CuInO (Pma2), at 6 GPa
functional: DFT (PBE)
volumetric mass density: 6.974 g/cm3
⟨d_NN⟩: 2.028 Å
distance from oxygen to the closest atom in its first coordination shell: 1.831 Å
largest O–ligand distance in the first coordination shell: 1.856 Å
dilatation ΔV/V: -14.91 %

AlGaO₃ (R3̄), R3̄ ordered phase, 38% dissimilar pairs
functional: DFT (PBEsol)
volumetric mass density: 5.256 g/cm3
⟨d_NN⟩: 1.878 Å
a-axis length: 4.888 Å
lattice constant c: 26.51 Å